First-principles data

1. monoclinic SrCa₂F₇ [Cm, monoclinic]: r²SCAN mean Bader charge (Sr) 1.72 e, mean Bader charge (Ca) 1.71 e, mean Bader charge (F) -0.73 e
2. tetragonal Y₂ScIn₉ [P4/mmm, tetragonal]: r²SCAN mean Bader charge (Y) 1.46 e, mean Bader charge (Sc) 1.38 e, mean Bader charge (In) -0.48 e
3. tetragonal ScV₄Mn₅ [P4/mmm, tetragonal]: r²SCAN mean Bader charge (Sc) 1.25 e, mean Bader charge (V) 0.52 e, mean Bader charge (Mn) -0.67 e
4. monoclinic Y₄NiSeS₂ [P2/m, monoclinic]: r²SCAN mean Bader charge (Y) 1.71 e, mean Bader charge (Ni) -2.05 e, mean Bader charge (Se) -1.56 e, mean Bader charge (S) -1.61 e
5. tetragonal Ra₂HfSe₂S₂ [I4/mmm, tetragonal]: r2SCAN+rVV10 mean Bader charge (Ra) 1.53 e, mean Bader charge (Hf) 2.20 e, mean Bader charge (Se) -1.33 e, mean Bader charge (S) -1.30 e
6. Sc2Mn3Ge [Ama2]: r²SCAN mean Bader charge (Sc) 1.42 e, mean Bader charge (Mn) -0.48 e, mean Bader charge (Ge) -1.40 e
7. tetragonal Mn₂VF₈ [I4̄2m, tetragonal]: r2SCAN+U mean Bader charge (Mn) 1.74 e, mean Bader charge (V) 2.39 e, mean Bader charge (F) -0.73 e
8. triclinic GaH₂Br₅ [P1, triclinic]: r2SCAN+rVV10 mean Bader charge (Ga) 1.39 e, mean Bader charge (H) 0.23 e, mean Bader charge (Br) -0.37 e
9. Nb6MoRu [Pm-3]: r²SCAN mean Bader charge (Nb) 0.47 e, mean Bader charge (Mo) -1.04 e, mean Bader charge (Ru) -1.75 e
10. tetragonal Sr₂Ru₇B₈ [P4₂/m, tetragonal]: r²SCAN mean Bader charge (Sr) 1.38 e, mean Bader charge (Ru) -0.14 e, mean Bader charge (B) -0.22 e
11. rhombohedral SrPb₂Sb₂ [R3̄m, rhombohedral]: r2SCAN+rVV10 mean Bader charge (Sr) 1.40 e, mean Bader charge (Pb) 0.33 e, mean Bader charge (Sb) -1.03 e
12. MgHf2Cu2 [P4/mbm]: r²SCAN mean Bader charge (Mg) 1.49 e, mean Bader charge (Hf) 1.21 e, mean Bader charge (Cu) -1.95 e
13. Ca2MnTaO6 [P-1]: r2SCAN+U mean Bader charge (Ca) 1.61 e, mean Bader charge (Mn) 1.87 e, mean Bader charge (Ta) 2.98 e, mean Bader charge (O) -1.35 e
14. orthorhombic CoNiPt₂ [Cmmm, orthorhombic]: r²SCAN mean Bader charge (Co) 0.63 e, mean Bader charge (Ni) 0.40 e, mean Bader charge (Pt) -0.51 e
15. orthorhombic Cr₃RhIr₂ [Imma, orthorhombic]: r²SCAN mean Bader charge (Cr) 0.91 e, mean Bader charge (Rh) -0.73 e, mean Bader charge (Ir) -0.99 e
16. CaRhAl [Pnma]: r²SCAN mean Bader charge (Ca) 1.32 e, mean Bader charge (Rh) -2.57 e, mean Bader charge (Al) 1.26 e
17. monoclinic VNiPt₃ [C2/c, monoclinic]: r²SCAN mean Bader charge (V) 1.39 e, mean Bader charge (Ni) 0.25 e, mean Bader charge (Pt) -0.55 e
18. triclinic CaBr₂·4H₂O [P1̄, triclinic]: r2SCAN+rVV10 mean Bader charge (Ca) 1.65 e, mean Bader charge (O) -1.26 e, mean Bader charge (H) 0.61 e, mean Bader charge (Br) -0.74 e
19. TlCoGaO4 [Imma]: r2SCAN+U mean Bader charge (Tl) 1.62 e, mean Bader charge (Co) 1.40 e, mean Bader charge (Ga) 1.92 e, mean Bader charge (O) -1.23 e
20. tetragonal YInAl₂ [P4/mmm, tetragonal]: r²SCAN mean Bader charge (Y) 1.34 e, mean Bader charge (In) -0.75 e, mean Bader charge (Al) -0.29 e
21. hexagonal Rb₂TiF₆ [P6₃mc, hexagonal]: r²SCAN mean Bader charge (Rb) 0.93 e, mean Bader charge (Ti) 2.52 e, mean Bader charge (F) -0.73 e
22. tetragonal Ti₂Pt₂In [P4/mbm, tetragonal]: r²SCAN mean Bader charge (Ti) 1.56 e, mean Bader charge (Pt) -1.62 e, mean Bader charge (In) 0.12 e
23. orthorhombic LaMgPd [Pmma, orthorhombic]: r²SCAN mean Bader charge (La) 1.26 e, mean Bader charge (Mg) 1.00 e, mean Bader charge (Pd) -2.26 e
24. tetragonal Li₂LaTa₂O₇ [I4/mmm, tetragonal]: r²SCAN mean Bader charge (Li) 0.91 e, mean Bader charge (La) 2.13 e, mean Bader charge (Ta) 2.83 e, mean Bader charge (O) -1.37 e